Simulation summary

DFT (PBEsol) predicts that hexagonal WO₃ [P6/mmm, hexagonal] (shear strain of +2.25% between the [11̄00] and [0001] directions) has an effective mass of electrons of 0.24 m0. Experimentally, unstrained WO3 (P21/c) has an electron mass of 0.9 m_e (298 K, approximate value).
PET-OMat-S (machine-learned potential) gives NbAu2Co [P4/mmm] (remark: doubtful: it relaxed to a cell whose proportions differ from the given one's by over 8%) a heat of formation of 0.17 eV per atom.